TaWCo₄ (P6₃mc)
functional: r2SCAN+rVV10
density of states within about 0.4 eV of the Fermi level: 1.354 states/eV per atom

AuInCr4S8 (F-43m), neutral Cr vacancy, 28-atom cell
functional: LDA
net spin moment of the cell: 17.96 μB
largest spin moment on one atom: 2.843 μB